* O vacancy with added N near the amorphous Al₂O₃/amorphous InGaZn₄O₇ interface, 1.0 Å into the amorphous InGaZn4O7 from interface 1: TASK (remark: one site in one model; one charge is only metastable; the glass itself may hold the carrier; includes a wider rearrangement of the stack; the same calculation in HSE06 missed its lab check) defect level (+1/0) above EV of a-InGaZn₄O₇ -0.33 eV